Calculated properties

compound	functional	remark	result
Y/Ag(111) (single adatom)	transition-state theory on PBEsol with r2SCAN+rVV10's prefactor	the same calculation in r2SCAN+rVV10 missed its lab check on barriers; only a scale, as the barrier is under 3 kT	surface-diffusion hop rate per path, lowest-barrier direction, 25 °C 5.5e+11 s⁻¹; surface-diffusion hop rate per path, lowest-barrier direction, 100 °C 6.7e+11 s⁻¹; surface-diffusion hop rate per path, lowest-barrier direction, 250 °C 8.6e+11 s⁻¹; surface-diffusion hop rate per path, lowest-barrier direction, 400 °C 9.8e+11 s⁻¹
a single Co adatom on Rh(111) under 3% of biaxial compression	transition-state theory on RPBE with PBEsol's prefactor	not checked against measurements	surface-diffusion hop rate per path, lowest-barrier direction, 25 °C 1.9e+10 s⁻¹; surface-diffusion hop rate per path, lowest-barrier direction, 100 °C 5e+10 s⁻¹
a single Al adatom on Mo(110) under 3% of biaxial tension	transition-state theory on RPBE with r2SCAN+rVV10's prefactor	not checked against measurements	surface-diffusion hop rate per path, lowest-barrier direction, 25 °C 150000 s⁻¹; surface-diffusion hop rate per path, lowest-barrier direction, 100 °C 4.6e+06 s⁻¹; surface-diffusion hop rate per path, lowest-barrier direction, 250 °C 2.3e+08 s⁻¹; surface-diffusion hop rate per path, lowest-barrier direction, 400 °C 2.1e+09 s⁻¹
single N atom adsorbed on clean NiAl(110)	transition-state theory on r2SCAN+rVV10	this method missed its lab check on barriers	surface-diffusion hop rate per path, lowest-barrier direction, 25 °C 3.8e-13 s⁻¹; surface-diffusion hop rate per path, lowest-barrier direction, 100 °C 4.6e-08 s⁻¹; surface-diffusion hop rate per path, lowest-barrier direction, 250 °C 0.030 s⁻¹; surface-diffusion hop rate per path, lowest-barrier direction, 400 °C 49 s⁻¹
Mg/Pt(111) (single adatom)	transition-state theory on RPBE with r2SCAN+rVV10's prefactor	the same calculation in r2SCAN+rVV10 missed its lab check on barriers; only a scale, as the barrier is under 3 kT	surface-diffusion hop rate per path, lowest-barrier direction, 250 °C 2.1e+11 s⁻¹; surface-diffusion hop rate per path, lowest-barrier direction, 400 °C 4e+11 s⁻¹
Re/Ir(111) (single adatom)	transition-state theory on PBEsol with r2SCAN+rVV10's prefactor	the same calculation in r2SCAN+rVV10 missed its lab check on barriers	surface-diffusion hop rate per path, lowest-barrier direction, 25 °C 1.9 s⁻¹; surface-diffusion hop rate per path, lowest-barrier direction, 100 °C 600 s⁻¹; surface-diffusion hop rate per path, lowest-barrier direction, 250 °C 420000 s⁻¹; surface-diffusion hop rate per path, lowest-barrier direction, 400 °C 1.6e+07 s⁻¹
Sb/Au(111) (single adatom)	transition-state theory on PBEsol with r2SCAN+rVV10's prefactor	the same calculation in r2SCAN+rVV10 missed its lab check on barriers	surface-diffusion hop rate per path, lowest-barrier direction, 25 °C 1.2e+09 s⁻¹; surface-diffusion hop rate per path, lowest-barrier direction, 100 °C 5.5e+09 s⁻¹; surface-diffusion hop rate per path, lowest-barrier direction, 250 °C 3.2e+10 s⁻¹; surface-diffusion hop rate per path, lowest-barrier direction, 400 °C 8.4e+10 s⁻¹
one adsorbed Ta atom on a (111)-oriented Al substrate compressed by 1.5% along both in-plane directions	transition-state theory on RPBE	not checked against measurements; the prefactor is assumed, and may be tenfold off	surface-diffusion hop rate per path, lowest-barrier direction, 25 °C 1.4e+11 s⁻¹; surface-diffusion hop rate per path, lowest-barrier direction, 100 °C 3.7e+11 s⁻¹
Fe/Ru(0001) (single adatom)	transition-state theory on PBEsol with r2SCAN+rVV10's prefactor	the same calculation in r2SCAN+rVV10 missed its lab check on barriers	surface-diffusion hop rate per path, lowest-barrier direction, 25 °C 2e+07 s⁻¹; surface-diffusion hop rate per path, lowest-barrier direction, 100 °C 2.1e+08 s⁻¹; surface-diffusion hop rate per path, lowest-barrier direction, 250 °C 3.2e+09 s⁻¹; surface-diffusion hop rate per path, lowest-barrier direction, 400 °C 1.5e+10 s⁻¹
single Sb atom adsorbed on clean GaN(101̄0)	transition-state theory on PBEsol with r2SCAN+rVV10's prefactor	the same calculation in r2SCAN+rVV10 missed its lab check on barriers	surface-diffusion hop rate per path, lowest-barrier direction, 25 °C 0.90 s⁻¹; surface-diffusion hop rate per path, lowest-barrier direction, 100 °C 290 s⁻¹; surface-diffusion hop rate per path, lowest-barrier direction, 250 °C 200000 s⁻¹; surface-diffusion hop rate per path, lowest-barrier direction, 400 °C 7.8e+06 s⁻¹
a single Re adatom on bare RuAl(110)	transition-state theory on RPBE with rev-vdW-DF2's prefactor	the same calculation in r2SCAN+rVV10 missed its lab check on barriers	surface-diffusion hop rate per path, lowest-barrier direction, 25 °C 7.3e-11 s⁻¹; surface-diffusion hop rate per path, lowest-barrier direction, 100 °C 2.4e-06 s⁻¹; surface-diffusion hop rate per path, lowest-barrier direction, 250 °C 0.35 s⁻¹; surface-diffusion hop rate per path, lowest-barrier direction, 400 °C 250 s⁻¹
a single Mg adatom on monolayer MoSe2	transition-state theory on PBEsol with r2SCAN+rVV10's prefactor	the same calculation in r2SCAN+rVV10 missed its lab check on barriers; only a scale, as the barrier is under 3 kT	surface-diffusion hop rate per path, lowest-barrier direction, 100 °C 2.4e+11 s⁻¹; surface-diffusion hop rate per path, lowest-barrier direction, 250 °C 5.4e+11 s⁻¹; surface-diffusion hop rate per path, lowest-barrier direction, 400 °C 8.5e+11 s⁻¹